O12 P2 Si1 Sn3 [P1] was studied in r²SCAN, where its self-trapped electron level depth equals 3.20 eV, its stabilization energy due to electron self-trapping equals 1.35 eV and its Sn-site electron polaron level below the conduction band edge equals 3.20 eV.

Bi6 O17 Ti4 [P1] was studied in r²SCAN, where its total magnetic moment per atom equals 0.00 Bohr magnetons per atom.